Simulation summary

Calculations on the (100) surface of MgLaCuGa2 [I-4m2] (8.5 Å film) with HSE06 hybrid DFT yield a density of states within about 0.2 eV of the Fermi energy of 0.382 states/eV per atom.
Calculations on the (0001) surface of LaBiO3 [R-3] (9.9 Å film) with r2SCAN meta-GGA yield a surface energy of 1.1 J m⁻².
Calculations on the (110) surface of Ca2Ti3O8 [C2/m] (15.7 Å film) with DFT (PBEsol) yield a surface energy of 0.9 J m⁻².
With TM, we obtain for a neutral Ta vacancy in Ta4Nb [I4/m, #87] (25-site supercell) a density of states within about 0.4 eV of the Fermi energy of 1.321 states/eV per atom.